monoclinic hafnium oxide, Hf-site La complexed with Hf-site Zr, spin-1 center in the +1 charge state, symmetry close to C1 by r²SCAN on HSE06 geometries -> net unpaired spin on all hafnium atoms combined -0.04 electrons, net unpaired spin on all lanthanum atoms combined 0.04 electrons, net unpaired spin on all oxygen atoms combined 2.03 electrons, net unpaired spin on all zirconium atoms combined -0.02 electrons
HZO (space group No. 7), Hf-site Sc complexed with Hf-site Ti, polar o-phase, (001) planes stacked Hf/Zr/Hf/Zr, q = 0, spin state S = 1/2, local symmetry ~C1 by PBEsol on HSE06 geometries (remark: a lower, rearranged state exists) -> net unpaired spin on all hafnium atoms combined 0.00 electrons, net unpaired spin on all oxygen atoms combined 1.04 electrons, net unpaired spin on all scandium atoms combined -0.01 electrons, net unpaired spin on all titanium atoms combined -0.02 electrons, net unpaired spin on all zirconium atoms combined -0.01 electrons